Simulation summary

crystal; space group; expt.; theory; result
C12H20CoN2O12; C2/m; -; r²SCAN+rVV10; magnetization M 0.06 μB per atom
Pt3Al; I4/mcm; Pt3Al (phase not stated): density = 17.453 g/cm³ (X-ray); GGA-PBEsol; "a 5.450 Å; unit-cell edge length c 7.817 Å; calculated density 17.52 g/cm3; average nearest-neighbor distance ⟨dNN⟩ 2.614 Å"